Computed values

Crystal	System	Functional	Remark	Initial-state Ga 1s binding-energy shift (relative to its element's mean in the defect-free film) [eV]	Initial-state Ga 1s binding-energy shift (relative to the same atom without the defect) [eV]
low-density a-InGaZnO₄ (ρ = 5.24 g/cm³)	Ga atom (bonded to 5 O; 2.85 Å from the defect) at an O vacancy holding two H (charge +2; as one H on metal and a hydroxyl; the missing O was bonded to 2 Ga and 2 Zn; nearest metals Ga at 1.8 Å, Ga at 1.9 Å, Zn at 2.6 Å, Zn at 3.4 Å and Zn at 3.6 Å)	r²SCAN	not checked against measurements; a learned potential made the glass; includes a lasting rearrangement of the glass; without the cell's charged background, about 0.2 eV higher per unit of positive charge; with the core hole its sign may differ	-0.40	0.04
amorphous In-Ga-O with In:Ga = 1:1	Ga atom (bonded to 6 O; 3.29 Å from the defect) at an O vacancy (charge 0; the missing O was bonded to 1 In and 2 Ga; nearest metals Ga at 1.6 Å, In at 1.6 Å, Ga at 2.7 Å, Ga at 3.0 Å and In at 3.2 Å)	r²SCAN	not checked against measurements; a learned potential made the glass; with the core hole its sign may differ	-0.11	-0.02
Ga₂O₃ with an amorphous structure	Ga atom (bonded to 5 O; 2.46 Å from the defect) at interstitial H (charge -1; as a hydroxyl; nearest metals Ga at 2.4 Å, Ga at 2.5 Å, Ga at 2.5 Å, Ga at 2.6 Å and Ga at 2.7 Å)	r²SCAN	not checked against measurements; a learned potential made the glass; metals trap two of the electrons, and in HSE06 such forms are almost never as stable as charge +1; includes a lasting rearrangement of the glass; without the cell's charged background, about 0.2 eV higher per unit of positive charge; with the core hole its sign may differ	-0.52	-0.43
amorphous In-Ga-Zn oxide (In:Ga:Zn = 1:1:2)	Ga atom (neighbours O at 1.85, 1.86, 1.87 and 1.90 Å; nearest metal Zn at 2.85 Å; 2.44 Å from the defect) at interstitial H (charge +1; as a hydroxyl; nearest metals Ga at 2.4 Å, Zn at 2.6 Å, Zn at 2.8 Å, Ga at 2.8 Å and In at 3.0 Å)	r²SCAN	not checked against measurements; a learned potential made the glass; without the cell's charged background, about 0.2 eV higher per unit of positive charge; with the core hole its sign may differ	0.24	0.42